Simulation summary

Bi4 In8 S1 Se3 (space group C222, orthorhombic) / HISS (remark: doubtful: the cell and its end members may not have kept one structure) / ΔE_mix vs. I41/amd In2BiSe and I41/amd In2BiS: 1.640 meV atom⁻¹